Simulation summary

Within r²SCAN, Mg3Sc2Zn2 (space group Cmmm) is found to have a mean Bader atomic volume of scandium of 14.2 Å3, a mean Bader atomic volume of magnesium of 21.3 Å3 and a mean Bader atomic volume of zinc of 25.9 Å3.
K2Li12Te7 (space group P-3) was studied in r²SCAN, where its mean Bader atomic volume of potassium equals 22.1 Å3, its mean Bader atomic volume of lithium equals 4.2 Å3 and its mean Bader atomic volume of tellurium equals 58.5 Å3.
CrPS (space group P213) was studied in r²SCAN, where its mean Bader atomic volume of chromium equals 10.4 Å3, its mean Bader atomic volume of phosphorus equals 18.8 Å3 and its mean Bader atomic volume of sulfur equals 20.0 Å3.
ordered Mg0.25Zn1.75Ga3 (space group R-3) was studied in r²SCAN, where its mean Bader atomic volume of magnesium equals 6.2 Å3, its mean Bader atomic volume of zinc equals 15.7 Å3 and its mean Bader atomic volume of gallium equals 19.4 Å3.